Calculated properties

[rVV10] ScAgSe2 (R-3m): harmonic average of the effective mass of holes over crystal directions = 0.277 m_e
[LDA] Mo2As2P (Cm): mean density of states in a window of roughly ±0.4 eV centred on EF = 0.277 states/eV per atom
[mBEEF] silicon tetrahydride (SiH4) (C2/c): harmonic average of the effective mass of holes over crystal directions = 1.706 m_e, median energy of optical excitations = 9.416 eV
[PBEsol] MnFe3In4 (P4/mmm): density ρ = 8.937 g/cm^3, average distance from the In site to its first coordination shell = 2.914 Å
[vdW-DF] Na5H4F (R-3m), (0001) plane strained biaxially by -1%: atomic volume = 14 Å³ per atom
[HSE06+D3] C16H2Br2F10N4 (P-1): calculated energy band gap = 3.0 eV
[HISS] CdGd3O (R-3m): calculated energy band gap = 0.0 eV
[MEAM (force field)] NiPt (Pmma), at p = 9 GPa: atomic volume = 13 Å³ per atom